Calculated properties

At the WC level, CrCo₂Ge in #123 (at 6 GPa) shows a calculated bandgap energy of 0.00 eV. At the AM05 level, RbMg₄Sb₃ in #123 (-0.5% uniaxial strain along [001]) shows a cell volume per atom of 31.0 Å3/atom. At the HSE06 level, Cu₂ZnGaTe₄ in #5 shows a near-Fermi-level density of states (DOS, window half-width ≈ 0.4 eV) of 0.376 states/eV per atom. At the r2SCAN level, a nanosheet of potassium oxide (on the lattice of Tl2O) shows an E_vac − EF of 1.68 eV. At the AM05 level, V₆PdGa in #200 shows a net spin moment of 0.00 μ_B/atom. At the r2SCAN level, Ti2Co4ZnAl in P4/mmm shows a density of 7.340 g/cm³, a ⟨dNN⟩ of 2.490 Å, a unit cell dimension a of 3.992 Å, a unit cell dimension c of 6.018 Å and a mean Zn-site bond distance (CN = 8) of 2.518 Å. According to PBEsol, RuPtCoAl₃ in #99 (+1.5% biaxial strain in the (001) plane) has a strain along the (001) plane normal of -1.076 %. At the r2SCAN level, BaSrMg₅Cd₅ in #47 shows a near-Fermi-level density of states (DOS, window half-width ≈ 0.4 eV) of 0.481 states/eV per atom.